Calculated properties

1. SrGaB2O6 in R-3: MACE-MPA-0 (machine-learned potential) lowest q = 0 optical phonon frequency ν_opt (minus sign if imaginary) 100.2 cm^-1
2. orthorhombic In₇P₃As₃Sb in #44: DFT-PBEsol lowest q = 0 optical phonon frequency ν_opt (minus sign if imaginary) 31.05 cm^-1
3. trigonal BaCd₂P₂ in #164, -3% biaxial strain in the (11-20) plane: PET-OMAD-S (machine-learned potential) lowest q = 0 optical phonon frequency ν_opt (minus sign if imaginary) 71.86 cm^-1
4. tetragonal Rb₂Cd₂AsBi in #99: DFT-PBEsol lowest q = 0 optical phonon frequency ν_opt (minus sign if imaginary) 35.64 cm^-1